DFT results

compound; symmetry; system; functional; remark; intrinsic resistivity at 300 K [μΩ-cm]
IrPtNi2Ge2; P4mm; -; DFT (PBEsol); -; 36.1
YTa3Al8; R3m; -; DFT (PBEsol); -; 56.5
RbZn5; P6/mmm; -; DFT (PBEsol); -; 34.2
YAuAgMg; F-43m, cubic; -; DFT (PBEsol); doubtful: two programs disagree under PBEsol; 21.0
YCuNiB2C; I-4m2, tetragonal; -; DFT (PBEsol); -; 29.4
SrAg3Ga2; P6/mmm; -; DFT (PBEsol); -; 25.0
ZrTaAg; P4/nmm, tetragonal; -; r2SCAN meta-GGA; -; 31.0
Hf3ZrN4; Pmm2; on the lattice of Hf3TiN4; DFT (PBEsol); -; 12.2
NbPt3; P4/mmm, tetragonal; -; r2SCAN meta-GGA; -; 12.1
ScZrZn2; P4/mmm, tetragonal; -; r2SCAN meta-GGA; -; 42.6
HfZrMoRh; P4mm; -; DFT (PBEsol); -; 25.3
Ti2InN MAX phase; -; -; r2SCAN meta-GGA; -; 34.2